HSE06 run on D019 InNi3, Pb_{In}, 1 in 6 (remark: doubtful) finished: net magnetic moment of the simulation cell (spin only) = 11.37 μB
OFR2 run on ScAcO3 (Imma, #74), Zr_{Ac}, 1 in 8 finished: net magnetic moment of the simulation cell (spin only) = 1 μB
rSCAN run on ordered Al0.5Ga0.5N (P3m1, #156), V_{Al}^0 (site 1 of 2), 32-atom cell finished: net magnetic moment of the simulation cell (spin only) = 3 μB, largest atomic spin magnetic moment = 0.544 μB
r2SCAN+D3(BJ) run on Sn3ZrS7Se (P1, #1), V_{S}^0 (site 6 of 7), 24-atom cell (remark: doubtful) finished: net magnetic moment of the simulation cell (spin only) = 0.128 μB, largest atomic spin magnetic moment = 0.021 μB